DFT results

crystal & space group & system & functional & remark & result \\
\hline
As3 Ga3 In2 P2 & Imm2 & -1% (001) biaxial strain & r2SCAN meta-GGA & without LO-TO splitting & highest phonon wavenumber at q = 0 (without LO–TO splitting) 355 cm-1 \\
F1 H6 N1 Si1 & R3m & - & vdW-DF3-opt1 & without LO-TO splitting & highest phonon wavenumber at q = 0 (without LO–TO splitting) 2823 cm-1 \\
CaMnSi2O6 & R-3 & - & r²SCAN+rVV10 & - & highest spin magnetic moment among all atomic sites 4.432 μ_B \\
Cu4S3O & I-42m & at 5 GPa & DFT (PBEsol) & without LO-TO splitting & highest phonon wavenumber at q = 0 (without LO–TO splitting) 434 cm-1 \\